DFT results

With PBEsol, we obtain for GaInO3 (space group Cm, No. 8) a ΔE_f of -1.72 eV per atom. Calculations on ordered Ga0.5In0.5As0.5Sb0.5 (space group P3m1, No. 156) (under biaxial strain of +1.5% in the (0001) plane) with PBE yield a unit-cell parameter a of 4.451 Å, a lattice parameter c of 21.37 Å, a volumetric mass density of 5.180 g/cm^3, a mean nearest-neighbour distance of 2.647 Å, a shortest Sb–X distance (X in the first shell) of 2.683 Å and a largest Sb–ligand distance in the first coordination shell of 2.873 Å.